Computed values

alpha-lithium orthoborate; r2SCAN; elastic constant (C44): 68.9 GPa; elastic constant (C55): 44.1 GPa; elastic constant (C66): 27.4 GPa; elastic constant (C15): 3.9 GPa; elastic constant (C25): -1.1 GPa; elastic constant (C35): 23.9 GPa
ZnSnP4O12 (C2/c); r2SCAN; hydrostatic bulk modulus: 41.6 GPa
BaPF (Cmcm); r2SCAN; calculated band gap: 0.00 eV
La8Ge3Te4S (R-3m); r2SCAN+rVV10; states at the Fermi level per eV per atom of its element (S 3p): 0.029